Calculated properties

## the aqueous cleavage of the Si-Cl bond of Si(SiH3)3-Cl (a cluster model of silicon after a halogen's etch) by water (helped by F⁻), 3 further explicit waters, etchant at 1 mol/L, direct path with no adduct
LC-ωPBE-D3(BJ)/SMD//B3LYP-D4 results
remark: this method missed its lab check
Gibbs free energy of the reactant complex relative to the separated reactants at 25 °C: 28.2 kJ/mol
G<sub>rel</sub> of the product complex (25 °C, reference: infinitely separated reactants): -10.3 kJ/mol